First-principles data

formula & space group & case & theory & remark & result \\
\hline
ordered Hf0.5Zr0.5O2 & Pc & Sc–Sc complex (Sc_{Hf}–Sc_{Hf}), polar orthorhombic phase, Hf and Zr in alternate (001) planes, charge -1, spin 1/2, about C1 symmetry, nucleus: Sc with 7 O at 2.11 to 2.31 Å, part of the defect, 2.15 Å from the atom with the most spin & DD-PBE0 on HSE06 geometries & not checked against measurements; this charge is never the stable one; the sign means little, as η is near 1 & ⁴⁵Sc quadrupolar coupling constant C_Q -9.05 MHz \\
rutile GeO2 & P42/mnm & Sc on Ge's site, charge 0, spin 1/2, about Cs symmetry, nucleus: Sc with 6 O at 1.96 to 2.16 Å, part of the defect, 2.16 Å from the atom with the most spin & HSE06 & not checked against measurements & ⁴⁵Sc quadrupolar coupling constant C_Q -23.6 MHz; electric field gradient asymmetry parameter 0.37 \\
wurtzite gallium nitride & P63mc & Sc–Li complex (Sc_{Ga}–Li_{Ga}), charge -1, spin 1/2, about C1 symmetry, nucleus: Sc with 4 N at 1.99 to 2.11 Å, part of the defect, 4.65 Å from the atom with the most spin & DD-PBE0 on HSE06 geometries & not checked against measurements; the sign means little, as η is near 1 & ⁴⁵Sc quadrupolar coupling constant C_Q 13.6 MHz \\
hafnium oxide & Pca21 & Ta–Sc complex (Ta_{Hf}–Sc_{Hf}), charge +1, spin 1/2, about C1 symmetry, nucleus: Sc with 7 O at 2.10 to 2.30 Å, part of the defect, 2.15 Å from the atom with the most spin & r2SCAN on HSE06 geometries & not checked against measurements; the electron may be partly the host's own & ⁴⁵Sc quadrupolar coupling constant C_Q -18.7 MHz \\
wurtzite aluminum nitride & P63mc & Sc–S complex (Sc_{Al}–S_{N}), charge 0, spin 1/2, about Cs symmetry, nucleus: Sc with 4 N at 2.05 to 2.46 Å and 1 S at 2.39 Å, part of the defect and with the most spin & HSE06 & not checked against measurements & ⁴⁵Sc quadrupolar coupling constant C_Q -21.4 MHz; electric field gradient asymmetry parameter 0.27 \\